First-principles data

| crystal | space group | system | functional | remark | calculated VBM–CBM gap [eV] |
|---|---|---|---|---|---|
| orthorhombic AgBiSF2 (100) surface | #63 | 7.6 Å thick film | DFT-r2SCAN | doubtful: the cells may differ in a second way, such as a distortion that only some of them made, so their differences needn't come from the stated change | 3.00 |